Simulation summary

r2SCAN+SOC gives Ta4Nb3W3 (Amm2) (remark: doubtful: it includes the strain energy of another functional's geometry) a ΔH_mix relative to Ta₂W₃ (I4/mmm) and Ta₂Nb₃ (I4/mmm) of 17.85 meV per atom.